Computed values

* Sb2GeO5 (space group Cmc21): PBEsol lowest ω_opt(Γ) (< 0 if imaginary) 55.58 1/cm, mean high-frequency relative permittivity 5.247, directionally averaged long-wavelength refractive index 2.291
* tetragonal SrCsH2F (space group P4/mmm): r²SCAN lowest ω_opt(Γ) (< 0 if imaginary) 44.72 1/cm, mean high-frequency relative permittivity 2.742, directionally averaged long-wavelength refractive index 1.656, optical birefringence (extraordinary minus ordinary) -0.012
* monoclinic plumbous chloride (space group P21/m): r²SCAN lowest ω_opt(Γ) (< 0 if imaginary) 39.33 1/cm
* ZrMoTe4 (space group Pmmn): rVV10 lowest ω_opt(Γ) (< 0 if imaginary) 16.24 1/cm
* triclinic MoLuO4Br (space group P-1), +1.6% uniaxial strain parallel to [001]: HSE06 lowest ω_opt(Γ) (< 0 if imaginary) 53.07 1/cm
* trigonal SbB3P2As2 (space group P3m1): GFN1-xTB (tight binding) lowest ω_opt(Γ) (< 0 if imaginary) 48.92 1/cm
* orthorhombic MoYN3 (space group Ama2): PBEsol lowest ω_opt(Γ) (< 0 if imaginary) 74.52 1/cm
* tetragonal InZn2Nb3 (space group P4/mmm): HSE06 lowest ω_opt(Γ) (< 0 if imaginary) 87.08 1/cm
* tetragonal CuAgCaSi2 (space group I-4m2), at 3 GPa: HSE06 lowest ω_opt(Γ) (< 0 if imaginary) 113.2 1/cm
* cubic Rb2SCl6 (space group Fm-3m), +1% [111] uniaxial strain, lateral dimensions fixed: PBEsol+D3(BJ) lowest ω_opt(Γ) (< 0 if imaginary) 59.62 1/cm, mean high-frequency relative permittivity 4.038, directionally averaged long-wavelength refractive index 2.009, optical birefringence (extraordinary minus ordinary) -0.011
* tetragonal HfRb2Cl4Br2 (space group I4/mmm): PBEsol lowest ω_opt(Γ) (< 0 if imaginary) -26.60 1/cm, mean high-frequency relative permittivity 3.158, directionally averaged long-wavelength refractive index 1.777, optical birefringence (extraordinary minus ordinary) 0.047
* monoclinic InTlCs2Cl4 (space group P2/m), in the unit cell of Cs2TlInBr4: HSE06 lowest ω_opt(Γ) (< 0 if imaginary) -44.95 1/cm
* HfNb2Si2C5 (space group P3m1): r²SCAN lowest ω_opt(Γ) (< 0 if imaginary) 46.83 1/cm
* SrZn2MgGa (space group I4mm): PBEsol lowest ω_opt(Γ) (< 0 if imaginary) 16.11 1/cm
* ω-zirconium (space group P6/mmm): HSE06 lowest ω_opt(Γ) (< 0 if imaginary) 108.8 1/cm
* cubic tungsten triselenide (space group Pm-3m): vdW-DF-cx (remark: doubtful) lowest ω_opt(Γ) (< 0 if imaginary) -68.14 1/cm
* Sc3Ir2Ag (space group P4/mmm): PBEsol lowest ω_opt(Γ) (< 0 if imaginary) 76.95 1/cm
* cubic CaSiO3 perovskite (space group Pm-3m): LDA lowest ω_opt(Γ) (< 0 if imaginary) 226.8 1/cm, mean high-frequency relative permittivity 3.808, directionally averaged long-wavelength refractive index 1.951, optical birefringence (extraordinary minus ordinary) 0.000; vs experiment: CaSiO3 (phase not stated): refractive index = 1.61; CaSiO3 (wollastonite, triclinic, P-1): size of the birefringence = 0.014 (at 589 nm, natural mineral)
* BaB2ZrS3O3 (space group P1): PBEsol lowest ω_opt(Γ) (< 0 if imaginary) 85.50 1/cm, mean high-frequency relative permittivity 5.105, directionally averaged long-wavelength refractive index 2.259
* AgSeO3 (space group P21/m), on the lattice of AgTeO3: MACE-MPA-0 (machine-learned potential) lowest ω_opt(Γ) (< 0 if imaginary) -311.6 1/cm
* monoclinic RbCsH2S2 (space group Pm), +1.5% equibiaxial strain in (100): PET-OMat-S (machine-learned potential) lowest ω_opt(Γ) (< 0 if imaginary) 35.26 1/cm
* tetragonal indium monobismuthide (space group P4/nmm): vdW-DF3-opt1 lowest ω_opt(Γ) (< 0 if imaginary) 39.39 1/cm
* monoclinic PtLi2K2O4 (space group C2/m), +1% uniaxial strain parallel to [001]: HSE06 lowest ω_opt(Γ) (< 0 if imaginary) 85.51 1/cm
* TiCoGe (space group P-62m), -1.2% uniaxial strain along [11-20]: r²SCAN lowest ω_opt(Γ) (< 0 if imaginary) 21.87 1/cm